DFT results

HSE gives Y6As2Sb3Bi (space group C2/m) (-1.5% biaxial strain in the (001) plane) a calculated E_gap of 0.00 eV.
LDA predicts that C₉H₇Sb₃ (space group P1̄) has a density of states within about 0.4 eV of the Fermi energy of 0.079 states/eV per atom.
r²SCAN gives Zr5VC6 (space group C2/m) a density of states within about 0.4 eV of the Fermi energy of 0.261 states/eV per atom.
rVV10 predicts that C₆H₁₀Cl₄N₄Sn (space group P1̄) has a harmonic average of the effective mass of holes over crystal directions of 1.357 m₀, a Hill-averaged shear modulus G_H of 3.91 GPa, an aggregate Young's modulus Y (VRH) of 10.58 GPa and a VRH Poisson's ratio of 0.351.